{"compound": "mercury(II) selenide", "space_group": "Pnma", "system": "ultrathin sheet, 1 layer", "method": "HLE16", "conduction band minimum below the vacuum level [eV]": 4.94}
{"compound": "ordered Zr₀.₅Ti₀.₅O₂", "space_group": "I4₁md", "system": "(110)-oriented surface, 4.7 Å film", "method": "PBEsol", "conduction band minimum below the vacuum level [eV]": 3.90}
{"compound": "La2GeI2", "space_group": "P-3m1", "system": "sheet, 2 layers", "method": "r2SCAN+rVV10", "conduction band minimum below the vacuum level [eV]": 4.48}
{"compound": "Mg3HfTi2N6", "space_group": "C2/m", "system": "(010) surface, 13.8 Å film", "method": "r²SCAN", "conduction band minimum below the vacuum level [eV]": 3.57}
{"compound": "Ca₅As₄P₄", "space_group": "C2/m", "system": "(010)-oriented surface, 6.0 Å film", "method": "r2SCAN+D3(BJ)", "conduction band minimum below the vacuum level [eV]": 2.04}
{"compound": "SnSTe", "space_group": "Imma", "system": "(110)-oriented surface, 5.5 Å film", "method": "PBEsol", "conduction band minimum below the vacuum level [eV]": 4.54}
{"compound": "AgCd₂AlS₄", "space_group": "I4̄2m", "system": "(100)-oriented surface, 8.6 Å film", "method": "r²SCAN", "conduction band minimum below the vacuum level [eV]": 4.73}
{"compound": "AcHO2", "space_group": "P21", "system": "(100) surface, 4.2 Å film", "method": "rMGGAC", "conduction band minimum below the vacuum level [eV]": 0.94}
{"compound": "Al2AsSb", "space_group": "Pmc21", "system": "(010) surface, 21.7 Å film", "method": "r²SCAN", "conduction band minimum below the vacuum level [eV]": 3.96}
{"compound": "Ba₄SbI₅", "space_group": "C2/m", "system": "(010)-oriented surface, 10.1 Å film", "method": "PBEsol", "conduction band minimum below the vacuum level [eV]": 2.55}
{"compound": "CsO₃Cl", "space_group": "R3m", "system": "(112̄0)-oriented surface, 6.3 Å film", "method": "AM05", "conduction band minimum below the vacuum level [eV]": 0.94}
{"compound": "TaMo₃ReS₁₀", "space_group": "Cm", "system": "ultrathin sheet, 1 layer", "method": "HSE12s", "conduction band minimum below the vacuum level [eV]": 4.70}
{"compound": "Rb₂CdO₂", "space_group": "Pbcn", "system": "(001)-oriented surface, 6.3 Å film", "method": "r²SCAN", "conduction band minimum below the vacuum level [eV]": 0.85}
{"compound": "uranium difluoride dioxide", "space_group": "R3̄m", "system": "ultrathin sheet, 1 layer", "method": "LDA+SOC", "conduction band minimum below the vacuum level [eV]": 7.06}
{"compound": "InSbSSe₂", "system": "ultrathin sheet", "method": "r2SCAN+D3(BJ)", "remark": "doubtful", "conduction band minimum below the vacuum level [eV]": 4.44}
{"compound": "ordered Hf₀.₈Zr₀.₂S₀.₈Se₁.₂", "system": "ultrathin sheet", "method": "r2SCAN+rVV10", "conduction band minimum below the vacuum level [eV]": 5.07}
{"compound": "ZnSeF", "space_group": "C2", "system": "(100) surface, 13.6 Å film", "method": "HSE06", "conduction band minimum below the vacuum level [eV]": 3.94}
{"compound": "Zn₃SSeTe", "space_group": "Imm2", "system": "(100)-oriented surface, 10.1 Å film", "method": "HSE06", "conduction band minimum below the vacuum level [eV]": 3.42}
{"compound": "Lu₂ZrO₅", "space_group": "Cmcm", "system": "(001)-oriented surface, 5.4 Å film", "method": "r²SCAN", "conduction band minimum below the vacuum level [eV]": 1.34}
{"compound": "Zr₂N₂Te", "space_group": "P6₃/mmc", "system": "(112̄0)-oriented surface, 7.3 Å film", "method": "r²SCAN", "conduction band minimum below the vacuum level [eV]": 4.44}
{"compound": "Ca2WO5", "space_group": "C2", "system": "(001) surface, 5.4 Å film", "method": "HSE06", "conduction band minimum below the vacuum level [eV]": 1.29}
{"compound": "LiSrP", "space_group": "P6̄m2", "system": "(112̄0)-oriented surface, 8.5 Å film", "method": "LDA", "conduction band minimum below the vacuum level [eV]": 2.73}
{"compound": "CuSbS", "space_group": "Pnma", "system": "(010)-oriented surface, 5.9 Å film", "method": "r2SCAN+D3(BJ)", "conduction band minimum below the vacuum level [eV]": 4.40}
{"compound": "calcium dichloride", "system": "film with its surfaces parallel to the (101) planes, about 14 Å thick", "method": "TM", "conduction band minimum below the vacuum level [eV]": 2.06}